CrB-type NbB (Cmcm), r²SCAN meta-GGA geometry, axes labelled b, a, c from longest to shortest by r²SCAN -> ballistic conductance per area (across the (001) plane) 0.573 ×10¹⁵ S/m², ballistic conductance per area (across the (100) plane) 0.450 ×10¹⁵ S/m², ballistic conductance per area (across the (010) plane) 0.561 ×10¹⁵ S/m², ballistic conductance per area (across the (110) plane) 0.465 ×10¹⁵ S/m², ballistic conductance per area (across the (101) plane) 0.501 ×10¹⁵ S/m², ballistic conductance per area (across the (011) plane) 0.573 ×10¹⁵ S/m²
gaseous ZrCpMe⁺, doublet, cation of: (cyclopentadienyl)(methyl)zirconium by ωB97X-D3(BJ) -> shortest Zr-C distance (center to ligand) 2.153 Å, longest Zr-C distance (center to ligand) 2.458 Å, C-Zr-Cp angle 111 degrees
amorphous InGaZnO4 (cooled at 270 K/ps), O atom (bonded to 2 In and 1 Zn; 3.57 Å from the defect) at interstitial H (charge -1; as a hydroxyl; nearest metals Ga at 2.5 Å, Zn at 2.6 Å, Ga at 2.6 Å, In at 2.8 Å and Ga at 3.0 Å) by HSE06 on r2SCAN geometries (remark: such values missed their lab check; a learned potential made the glass; metals trap two of the electrons, and in HSE06 such forms are almost never as stable as charge +1; includes a lasting rearrangement of the glass) -> quadrupole coupling C_Q of ¹⁷O 6.16 MHz
bare Ir(111), surface Ir atom (bonded to 9 Ir, and to Ti of the adsorbate; 0.1 Å above the adsorbate-free surface's top heavy atom) beside intact adsorbed TiCl4, coverage 0.98 per nm² by r2SCAN ΔSCF on r2SCAN+rVV10 geometries (remark: its lab check passed, but had no case like this) -> core-level Ir 4f7/2 binding energy (from the Fermi level, calibrated to one measured line) 60.48 eV, core-level Ir 4f7/2 binding-energy shift (relative to the substrate's own line) -0.33 eV, initial-state part of the Ir 4f7/2 shift (relative to the substrate's own line) -0.54 eV, final-state (screening) part of the Ir 4f7/2 shift (relative to the substrate's own line) 0.21 eV
bare Cu(111), reaction [C8H17S]* + HfCl4 → Cl* + [C8H17S]HfCl3 at a full inhibitor layer of 1-octanethiol (bound by OctSH → C8H17S* + ½ H2; 6.1 per nm²), 1.48 nm² cell, gas at 10 Pa by transition-state theory on optB88-vdW//r2SCAN+rVV10 (remark: not checked against measurements; from a constrained structure, not a true saddle; with estimated vibrations) -> log10 of the rate constant of the reaction from the adsorbed state in s⁻¹ (250 °C) -25.4
α-cristobalite SiO2(101) with 4.9 single silanols per nm², band of the bend of OH bonded to Si (the lower in wavenumber of 2 such; one mode per cell) at the reacting site after the step O-H* + SiH3(NiPr2) → O-SiH3* + HNiPr2, 1.6 nm² cell by PBEsol (remark: not checked against measurements; the product may have lower forms; less sure, as it couples to atoms that were held; rough, from few k-points) -> infrared intensity (per cell, summed over both in-plane directions) 74 km/mol
a-SiBCN (8 at.% H, Si28B24N54C8H10 supercell), reaction Si-N + H2O → Si-OH + H-N of one molecule with one Si-N bond, at one 1.86 Å bond picked for a low transition state, with the attacked Si bonded to 3 N and 1 C, and the leaving N to 3 Si at angles of 107° and 119° to the bond, at the transition state by r2SCAN+rVV10 (remark: the glass is a bond-switching model) -> Bader charge of the attacked Si 2.97 e, Bader charge of the leaving N -2.16 e, Bader charge of the molecule's O -1.41 e, Bader charge of the transferred H 0.59 e
F-terminated Si0.5Ge0.5(100)-(2×1) surface with one F per dimer atom, etch step (*Si)2(*SiF)GeF + F(g) → (*Si)2GeF2 + *SiF• (F• breaking the Ge-Si dimer bond, from the Ge side), starting geometry around one Ge atom: Ge-F bond of 1.74 Å, Ge-Si bonds of 2.40, 2.41 and 2.46 Å, in a cell of 1.22 nm² by HSE06-D3(BJ)//r2SCAN+rVV10 with a ωB97M-V cluster correction (remark: r2SCAN+rVV10 missed its lab check on barriers; a barrierless path may exist; its electronic state is in doubt; one random arrangement of the alloy; semilocal DFT tends to lower or remove radicals' barriers) -> transition-state energy (relative to the separated reactants) -2.36 eV, reverse barrier 0.67 eV
amorphous phase of In-Ga-Zn-O with 10:1:1 cation stoichiometry, O atom (bonded to 1 In and 2 Ga at 1.84 to 2.15 Å), defect-free, melt-quenched sample 4 by HSE06 on r2SCAN geometries (remark: such values missed their lab check; a learned potential made the glass) -> quadrupole coupling C_Q of ¹⁷O 5.46 MHz
Langmuir–Hinshelwood step cyclo[CCCH2CH2CCCH2CH](a) + O(a) → cyclo[CCCH2CH2CCCHCH](a) + OH(a) over Ru(0001) by harmonic transition-state theory on rev-vdW-DF2 (remark: this method missed its lab check on barriers) -> log10 of the forward rate constant in s⁻¹ (200 °C, per site at unit coverages) -2.1, log10 of the forward rate constant in s⁻¹ (300 °C, per site at unit coverages) 0.6, log10 of the forward rate constant in s⁻¹ (400 °C, per site at unit coverages) 2.5, log10 of the backward rate constant in s⁻¹ (300 °C, per site at unit coverages) 3.7
amorphous phase of In-Ga-Zn-O with 1:2:1 cation stoichiometry, O atom (bonded to 2 In and 1 Ga; 3.25 Å from the defect) at an O vacancy holding two H (charge 0; as two H on metals; the missing O was bonded to 3 In; nearest metals In at 2.1 Å, In at 2.1 Å, In at 2.1 Å, Ga at 3.2 Å and Zn at 3.7 Å) by r²SCAN (remark: such values missed their lab check; a learned potential made the glass) -> quadrupole coupling C_Q of ¹⁷O 4.77 MHz, field-gradient asymmetry η 0.27
abstraction reaction ScBr3 + SiH3 → ScBr2 + SiH3Br in the gas phase by ωB97X-D3(BJ) -> Si-Br distance (new bond in the second product) 2.21 Å, Si-Br Mayer bond order (new bond in the second product) 1.13, Hirshfeld charge on the Si in the second product 0.31 e